compound	case	theory	remark	result
Cr(CO)₆ adsorbed on Ru(0001) bearing a monolayer H overlayer in fcc hollows	molecularly adsorbed at 0.99 per nm²	r2SCAN+rVV10	-	adsorbate net charge from Bader analysis -0.04 e; work function change upon adsorption -0.08 eV
SiCl adsorbed on Mo(110) with an Si precoverage of 14.3 nm⁻²	A = 1.12 nm²	rev-vdW-DF2	-	q_ads (Bader) 0.03 e; adsorption-induced work function change -0.03 eV; largest harmonic frequency of the adsorbed species 546 1/cm
acetic acid adsorbed on α-cristobalite SiO2(101) with 4.9 Si-CH3 per nm²	molecularly adsorbed at 0.61 per nm²	r2SCAN+rVV10	-	adsorbate net charge from Bader analysis -0.03 e; E_vac(after adsorption) − E_vac(before adsorption) -0.05 eV
MgCp2 adsorbed on amorphous HfO2 with 6.7 OH per nm²	molecularly adsorbed at 0.84 per nm²	r2SCAN+rVV10	partly dissociated, with a bond stretched by over 18%; one small patch, and a learned potential made the glass	adsorbate net charge from Bader analysis 0.12 e; E_vac(after adsorption) − E_vac(before adsorption) 0.95 eV